1. wurtzite AlN, point defect Os_Al, charge -1, spin 1, about C3v symmetry, nucleus: Al with 4 N at 1.87 to 1.93 Å, 3.27 Å from the atom with the most spin, mean of 3 alike: HSE06 (remark: the isotropic part lacks core polarization) aluminum-27 A-tensor principal value closest to zero 4.64 MHz, principal ²⁷Al hyperfine coupling of second-largest magnitude 4.88 MHz, largest-magnitude principal component of A(²⁷Al) 6.19 MHz